Calculated properties

HSE06+D3 gives Cs$_2$Pt intermetallic (space group P6$_3$/mmc) a formation energy of 0.19 eV per atom.